With PBE, we obtain for Sn₂PbBaO₆ in I4̄2m (lattice parameters set to SrPbSn₂O₆ values) a mean NN distance of 2.197 Å and an avg. NN distance at the Ba site (8 neighbors) of 2.816 Å.
Calculations on Ge₂Sc₂SeTe₄ in Cm with PBEsol yield an atomic volume of 27 Å3/atom.
With vdW-DF-cx, we obtain for Sn₈CuAu in C222 (+0.8% strain applied along the [010] axis) an atomic volume of 25 Å3/atom.
With LDA, we obtain for pyrite-type FeTe₂ a ΔE (vs. Pnnm phase) of 51.24 meV per atom.